potassium silver oxide (KAgO2) in No. 47 (biaxially strained by -1% in the (001) plane) was studied in WC, where its calculated band gap equals 0.77 eV.

Within DFT-PBEsol, sodium manganese bismuth oxide (Na3Mn2BiO6) in No. 5 (biaxially strained by +0.75% in the (001) plane) is found to have a volume of 12.3 Å³ per atom.

Within DFT-HSE06, zinc iridium germanide (ZnIr2Ge) in No. 225 is found to have a calculated band gap of 0.00 eV.

cesium magnesium iodide (Cs2MgI4) in No. 11 was studied in DFT-PBEsol, where its bulk modulus equals 7 GPa.